First-principles data

formula & symmetry & method & computed smallest direct gap [eV] \\
\hline
LuBr2I & Cmcm & HSE06 & 3.599 \\